{"compound": "ruthenium (Ru)", "space_group": "P63/mmc", "system": "cleavage along a (0001) plane doped with Os at Ru sites, 3.95 Os per nm² or 1 per 4 primitive cells of the plane, neutral cell, cut between atomic planes 2.13 Å apart", "method": "PBEsol on rescaled r²SCAN geometries", "remark": "the same calculation in r2SCAN missed its lab check", "segregation energy per Os atom from the bulk to the relaxed fracture surface (negative for an embrittler) [eV]": 0.12, "relaxed (W_sep − W_sep,pure)/W_sep,pure [%]": 1.3}